DFT results

Formula & System & Method & Remark & Shortest bond from adsorbate Nb to surface W [Å] \\
\hline
NbCl5 adsorbed on bare W(110) & coverage 0.88 per nm², intact & vdW-DF2 & at best metastable, as a reacted form is lower in r2SCAN+rVV10 & 2.75 \\